Simulation summary

1. ZB gallium arsenide, Be dopant on a Ga site neighboring a missing As atom (Be_Ga–v_As), charge 0, Cs symmetry: RPBE at r2SCAN's lattice average Be–As bond length (3 bonds of the defect Be, 64-site supercell, single k-point) 2.199 Å